[B2GP-PLYP-D3(BJ)//ωB97X-D3(BJ)] gaseous ZrCp2Me, name: bis(cyclopentadienyl)(methyl)zirconium (remark: not checked against measurements): vertical ionization energy = 5.68 eV, adiabatic ionization energy = 5.65 eV
[PBE0-D3(BJ)//ωB97X-D3(BJ)] gaseous InI2, name: indium diiodide (remark: not checked against measurements): vertical ionization energy = 8.06 eV, adiabatic ionization energy = 7.41 eV, adiabatic electron affinity = 3.19 eV
[B2GP-PLYP-D3(BJ)//ωB97X-D3(BJ)] gaseous RuO3F, name: fluorotrioxoruthenium (remark: not checked against measurements; the double hybrid and the other functionals disagree): vertical ionization energy = 9.21 eV, adiabatic ionization energy = 9.08 eV
[B2GP-PLYP-D3(BJ)//ωB97X-D3(BJ)] gaseous CHFClBr, name: bromochlorofluoromethane: vertical ionization energy = 11.06 eV, adiabatic ionization energy = 10.69 eV